Simulation summary

NbMo3S3Se5 (Cm), neutral S vacancy (next to 3 Mo), 24-atom cell by r2SCAN -> N(E) within ~0.4 eV of E$_{F}$ 0.354 states/eV per atom
ZrNb$_{2}$MoN$_{4}$ (P3m1) by MS1 -> N(E) within ~0.4 eV of E$_{F}$ 0.345 states/eV per atom
LaPdAl$_{11}$ (P$\bar{1}$), neutral Al vacancy ($\mathrm{V_{Al}}$) (next to 10 Al), 26-atom cell by r2SCAN -> N(E) within ~0.4 eV of E$_{F}$ 0.402 states/eV per atom
Sn$_{3}$Ge$_{2}$S$_{2}$Se$_{8}$ (P$\bar{3}$m1), P at the S position ($\mathrm{P_{S}}$), 1 in 6 by r2SCAN+D3(BJ) -> N(E) within ~0.4 eV of E$_{F}$ 0.312 states/eV per atom
TaW2MoP4 (P3m1), Sb substituting for P (next to 3 Mo and 3 W), 1 in 16 by r2SCAN -> N(E) within ~0.4 eV of E$_{F}$ 0.406 states/eV per atom
Ca$_{2}$Ir$_{3}$RhP$_{4}$ (C222), As at the P position ($\mathrm{As_{P}}$) (site 1 of 3), 1 in 12 by r2SCAN -> N(E) within ~0.4 eV of E$_{F}$ 0.411 states/eV per atom
Ti2Pd9Ge (P4/mmm), Au substituting for Pd (site 3 of 4), 1 in 36 by HSE06 -> N(E) within ~0.4 eV of E$_{F}$ 0.236 states/eV per atom
Ti$_{2}$Co$_{3}$Al$_{3}$ (P4mm), neutral Co vacancy ($\mathrm{V_{Co}}$) (next to 2 Al, 6 Co and 4 Ti), 32-atom cell by r2SCAN+rVV10 -> N(E) within ~0.4 eV of E$_{F}$ 0.605 states/eV per atom
MnFeB$_{2}$ (Amm2), neutral Fe on the Mn site ($\mathrm{Fe_{Mn}}$), 24-atom cell by HSE06 -> N(E) within ~0.4 eV of E$_{F}$ 0.207 states/eV per atom, spin polarization P close to the Fermi level -8.32 %, net magnetic moment of the simulation cell (spin only) 29.84 Bohr magnetons, highest spin moment of any atom 2.992 Bohr magnetons
CoNiB2 (C2/m) by r2SCAN -> N(E) within ~0.4 eV of E$_{F}$ 0.417 states/eV per atom, G$_{H}$ 143.1 GPa, Young's modulus (Voigt–Reuss–Hill average) 370.0 GPa, ν$_{VRH}$ 0.293, polycrystalline longitudinal sound velocity 8.097 km s⁻¹, speed of sound (shear waves, polycrystal) 4.381 km s⁻¹
Ca$_{2}$Ir$_{3}$O$_{8}$ (R$\bar{3}$m), Ag at the Ca position ($\mathrm{Ag_{Ca}}$), 1 in 4 by LDA -> N(E) within ~0.4 eV of E$_{F}$ 0.629 states/eV per atom
1T-TiSe$_{2}$ (P$\bar{3}$m1) by HSE06+D3(BJ) (remark: doubtful: the average over energy may be far from the value at the Fermi level itself, and can even change the other way) -> N(E) within ~0.4 eV of E$_{F}$ 0.167 states/eV per atom
SrLaRu2Ge2 (P4mm), Ga substituting for Ge (site 1 of 2), 1 in 8 by HISS -> N(E) within ~0.4 eV of E$_{F}$ 0.465 states/eV per atom
Zr$_{3}$Nb$_{2}$Sn$_{3}$ (P6$_{3}$/mcm) by r2SCAN -> N(E) within ~0.4 eV of E$_{F}$ 0.641 states/eV per atom
PtV2Se6 (C2/m) by rVV10 -> N(E) within ~0.4 eV of E$_{F}$ 0.545 states/eV per atom, spin polarization P close to the Fermi level 33.98 %, highest spin moment of any atom 1.144 Bohr magnetons
Mg3ZnAl3 (P63/m), Ga substituting for Al, 1 in 12 by r2SCAN (remark: doubtful) -> N(E) within ~0.4 eV of E$_{F}$ 0.350 states/eV per atom
TaNi$_{3}$ (P6$_{3}$/mmc), vanadium at the Ta position, 1 in 6 by GAM -> N(E) within ~0.4 eV of E$_{F}$ 0.723 states/eV per atom
CrTiWN$_{3}$ (P3m1), neutral W vacancy ($\mathrm{V_{W}}$), 24-atom cell by PBEsol -> N(E) within ~0.4 eV of E$_{F}$ 0.600 states/eV per atom
YPd$_{5}$Sn (P4/mmm), neutral Y on the Sn site ($\mathrm{Y_{Sn}}$), 28-atom cell by mBEEF -> N(E) within ~0.4 eV of E$_{F}$ 0.265 states/eV per atom
Ir4In3Sn3 (P2/m) by HISS -> N(E) within ~0.4 eV of E$_{F}$ 0.248 states/eV per atom
Ta$_{2}$RuCo$_{3}$ (P6$_{3}$/mmc) by PBEsol -> N(E) within ~0.4 eV of E$_{F}$ 1.195 states/eV per atom, spin polarization P close to the Fermi level -5.27 %, highest spin moment of any atom 0.301 Bohr magnetons
Mg$_{2}$AuZn$_{3}$ (R$\bar{3}$m), Cu at the Mg position ($\mathrm{Cu_{Mg}}$), 1 in 8 by LDA (remark: doubtful) -> N(E) within ~0.4 eV of E$_{F}$ 0.217 states/eV per atom
LaYAl2 (P4/mmm), In substituting for Al, 1 in 16 by LDA -> N(E) within ~0.4 eV of E$_{F}$ 0.524 states/eV per atom
Mg5Zn4Al4 (I4/m) by PBEsol -> N(E) within ~0.4 eV of E$_{F}$ 0.374 states/eV per atom